Simulation summary

r2SCAN run on amorphous InGaZnO4 with a low mass density of 5.53 g cm⁻³, Zn atom (bonded to 4 O and 1 H; to 4 O without the defect; 1.83 Å from the defect) at an O vacancy holding two H (charge 0; as two H on metals; the missing O was bonded to 4 In; nearest metals In at 2.1 Å, In at 2.3 Å, In at 2.3 Å, In at 2.5 Å and Zn at 3.5 Å) (remark: such values missed their lab check; a learned potential made the glass; the structure isn't a minimum in HSE06) finished: C_Q (e²qQ/h) of ⁶⁷Zn = 23.8 MHz, asymmetry parameter η of the electric field gradient tensor = 0.55
LAK on r2SCAN geometries run on amorphous indium-zinc oxide (1:3 In:Zn), Zn atom (bonded to 4 O; 3.13 Å from the defect) at an O vacancy (charge 0; the missing O was bonded to 2 In and 2 Zn; nearest metals In at 1.7 Å, Zn at 2.3 Å, In at 2.5 Å, Zn at 2.6 Å and Zn at 3.1 Å) (remark: such values missed their lab check; a learned potential made the glass; it may ionize in a larger cell; includes a lasting rearrangement of the glass) finished: C_Q (e²qQ/h) of ⁶⁷Zn = 22.9 MHz